Computed values

| Formula | Symmetry | Case | Method | Remark | Result |
|---|---|---|---|---|---|
| L12 TiAl3 | Pm-3m | Si substituting for Al, 1 in 48 | HSE06 | - | density of states within about 0.4 eV of the Fermi level 0.433 states/eV per atom |
| monoclinic Ga2AlAsSe3 | Cm | germanium at the aluminum position (GeAl), sublattice concentration 1/6 | LDA | doubtful: it includes the strain energy of another functional's geometry | substitution energy 2.10 eV |
| RaAg2SnS4 | I222 | (010) surface, 3.6 Å film | HSE12s | - | calculated band gap 2.99 eV |
| triclinic CsKC2N10O4 | P1 | - | HSE06 | - | calculated band gap 4.40 eV |